In the lab, In2 Se4 Zn1 (defect chalcopyrite, I-4) shows a density of 5.44 g/cm³. r²SCAN predicts that In2 Se4 Zn1 [No. 227] has a mass density of 5.82 g/cm^3, a decomposition energy (negative if stable) of 43 meV atom⁻¹ and a cohesion energy of 3.05 eV per atom.

r²SCAN gives PdAsP [Pbcn] a mass density of 6.60 g/cm^3, a decomposition energy (negative if stable) of 98 meV atom⁻¹, a cohesion energy of 3.77 eV per atom and a total density of states (TDOS) at E_F of 0.21 per eV per atom.

r²SCAN predicts that Mg4 O5 Zn1 [No. 63] has a mass density of 3.65 g/cm^3, a decomposition energy (negative if stable) of 63 meV atom⁻¹ and a cohesion energy of 4.90 eV per atom.

GGA-PBEsol gives O6 Pt1 Sr4 [No. 167] a mass density of 6.66 g/cm^3 and a decomposition energy (negative if stable) of -82 meV atom⁻¹.

r²SCAN predicts that Co1 Ir2 Ni2 Os1 Pt3 Rh1 [No. 99] has a mass density of 17.63 g/cm^3, a cohesion energy of 5.95 eV per atom and a total density of states (TDOS) at E_F of 0.939 per eV per atom.

r2SCAN+rVV10 predicts that Cd31CmPTe23S8 [Cm] has a mass density of 5.67 g/cm^3, a decomposition energy (negative if stable) of 40 meV atom⁻¹ and a cohesion energy of 2.63 eV per atom.

OFR2 gives Pt8AlGe6As [Pm] a mass density of 13.43 g/cm^3 and a total density of states (TDOS) at E_F of 0.23 per eV per atom.

r²SCAN predicts that Cu1 O1 P1 Th1 [No. 129] has a mass density of 9.05 g/cm^3, a decomposition energy (negative if stable) of -46 meV atom⁻¹, a cohesion energy of 6.19 eV per atom and a total density of states (TDOS) at E_F of 0.03 per eV per atom.

r²SCAN gives La2Al3Si3 [P3m1] a mass density of 4.12 g/cm^3, a decomposition energy (negative if stable) of 1 meV atom⁻¹, a cohesion energy of 4.65 eV per atom and a total density of states (TDOS) at E_F of 0.21 per eV per atom.

r²SCAN predicts that KNbTeO6 [P41] has a mass density of 4.33 g/cm^3, a decomposition energy (negative if stable) of -61 meV atom⁻¹ and a cohesion energy of 4.99 eV per atom.

r²SCAN gives As5 Ni6 Pb3 [No. 164] a mass density of 9.01 g/cm^3, a decomposition energy (negative if stable) of 66 meV atom⁻¹, a cohesion energy of 3.80 eV per atom and a total density of states (TDOS) at E_F of 0.38 per eV per atom.

r²SCAN predicts that Cs2 Hf7 O15 [No. 12] has a mass density of 6.78 g/cm^3, a decomposition energy (negative if stable) of 98 meV atom⁻¹ and a cohesion energy of 7.12 eV per atom.